Computed values

formula; symmetry; case; functional; remark; result
CaCu5-type GdCo5; -; Lu_Gd, site fraction 1/6; DFT (PBEsol); not the ground state; "density of states within about 0.4 eV of the Fermi level 1.462 states/eV per atom; spin polarisation near the Fermi level -63.91 %; net spin moment of the cell 76.15 μB; largest spin moment on one atom 6.771 μB"
CoNi3Si8; No. 47; -; LAK; -; density of states within about 0.4 eV of the Fermi level 0.151 states/eV per atom
ordered InP0.5Sb0.5; No. 156; neutral v_In (next to 1 P and 3 Sb), 36-site supercell; DFT-LDA; doubtful; density of states within about 0.4 eV of the Fermi level 0.199 states/eV per atom
Si4GeC3; P-43m; B substituting for Ge, 1 in 4; DFT (PBE); doubtful; density of states within about 0.4 eV of the Fermi level 0.175 states/eV per atom
HgBa2CuO4; No. 123; neutral v_O (6-fold site), 32-site supercell; DFT (PBEsol); -; density of states within about 0.4 eV of the Fermi level 0.158 states/eV per atom
AlRe3; No. 225; -; DFT (PBEsol); -; density of states within about 0.4 eV of the Fermi level 0.696 states/eV per atom
NbRu2Al; Fm-3m; Pb substituting for Al, 1 in 8; SCAN; -; density of states within about 0.4 eV of the Fermi level 0.402 states/eV per atom
WGe2SiO8; Immm; neutral Si-on-Ge antisite, 24-atom cell; DFT (PBEsol); -; density of states within about 0.4 eV of the Fermi level 0.232 states/eV per atom
Pt2Ni2GeSi3; No. 99; Sb_Si (next to 4 Ge, 5 Ni and 1 Pt), 1-in-12 doping, with -2% equibiaxial strain parallel to (001); DFT (PBE); -; density of states within about 0.4 eV of the Fermi level 0.350 states/eV per atom
GaAlPSb; R3m; neutral Al vacancy, under -2.25% of biaxial strain in the (0001) plane (on the ordered crystal's own axes), 28-atom cell; DFT (PBEsol); -; density of states within about 0.4 eV of the Fermi level 0.156 states/eV per atom
LaRu2Al2B; No. 123; Pt_Ru, site fraction 1/8; DFT (PBE); -; density of states within about 0.4 eV of the Fermi level 0.402 states/eV per atom
MgSnBi2; No. 160; -; DFT (PBE); -; density of states within about 0.4 eV of the Fermi level 0.260 states/eV per atom
rutile WO2; No. 136; -; LAK; doubtful; density of states within about 0.4 eV of the Fermi level 0.283 states/eV per atom
MoSi3C4; P3m1; Al substituting for Si (site 3 of 3), 1 in 12; DFT-LDA; doubtful: the average over energy may be far from the value at the Fermi level itself, and can even change the other way; density of states within about 0.4 eV of the Fermi level 0.289 states/eV per atom
W3MoS4Te4; No. 6; As_S (site 2 of 4), site fraction 1/8; r2SCAN meta-GGA; -; density of states within about 0.4 eV of the Fermi level 0.235 states/eV per atom
BaN2; No. 15; Se_N, site fraction 1/16; DFT (PBEsol); -; density of states within about 0.4 eV of the Fermi level 0.504 states/eV per atom
IrCuAl4; R-3m; -; DFT (PBE); -; density of states within about 0.4 eV of the Fermi level 0.367 states/eV per atom
bcc Ti; -; -; DFT (PBEsol); -; density of states within about 0.4 eV of the Fermi level 2.274 states/eV per atom
Li2AgP; P63/mmc; -; DFT (PBE); -; density of states within about 0.4 eV of the Fermi level 0.066 states/eV per atom
Ta2TiMoS8; No. 25; neutral v_Ta (site 2 of 2), 24-site supercell; r²SCAN+D3(BJ); -; density of states within about 0.4 eV of the Fermi level 0.552 states/eV per atom
AgSn2; No. 225; Ga_Sn, site fraction 1/16; rev-vdW-DF2; doubtful; density of states within about 0.4 eV of the Fermi level 0.478 states/eV per atom
VNbC2; No. 166; -; r2SCAN meta-GGA; -; density of states within about 0.4 eV of the Fermi level 0.436 states/eV per atom
InSbTe3; No. 160; Br_Te (next to 3 Sb), with 16.7% bromine; r²SCAN+D4; -; density of states within about 0.4 eV of the Fermi level 0.281 states/eV per atom
Zr4MoC5; No. 166; neutral Mo_Zr (site 1 of 2), 30-site supercell; r2SCAN meta-GGA; -; density of states within about 0.4 eV of the Fermi level 0.261 states/eV per atom
ordered WGe0.5Si1.5; No. 10; neutral Si_Ge, 24-site supercell; r2SCAN meta-GGA; -; density of states within about 0.4 eV of the Fermi level 0.120 states/eV per atom
Ir2ZnSi2; No. 164; Ge_Si, with 25% germanium; DFT (PBE); -; density of states within about 0.4 eV of the Fermi level 0.345 states/eV per atom
Co2PtNiSi4; Pm; Al substituting for Si (site 1 of 4), 25% Al; MS2; -; density of states within about 0.4 eV of the Fermi level 0.334 states/eV per atom
HfNbCN; R3m; -; LAK; -; density of states within about 0.4 eV of the Fermi level 0.305 states/eV per atom
LaYAl6; No. 187; -; DFT (PBE); -; "density of states within about 0.4 eV of the Fermi level 0.332 states/eV per atom; energy of mixing from YAl3 and LaAl3 in the P63/mmc structure 12.16 meV/atom; shear modulus (Hill average) 41.58 GPa; Young's modulus (Hill average) 103.3 GPa; highest zone-centre vibration of the computed cell 319.4 cm⁻¹; Poisson's ratio (Hill average) 0.242"
orthorhombic NiSi; No. 62; Fe_Ni, site fraction 1/16; r2SCAN meta-GGA; -; density of states within about 0.4 eV of the Fermi level 0.273 states/eV per atom
rutile-type IrO2; -; neutral v_Ir, 24-site supercell; DFT (PBEsol); -; density of states within about 0.4 eV of the Fermi level 0.539 states/eV per atom
Ir3Te4Se4; No. 2; S_Se (3-fold site), site fraction 1/12; DFT (PBE); -; density of states within about 0.4 eV of the Fermi level 0.345 states/eV per atom